crystal; symmetry; functional; B_0 [GPa]
rhombohedral Ti2HfB6; R-3m; PET-OMAD-S (machine-learned potential); 224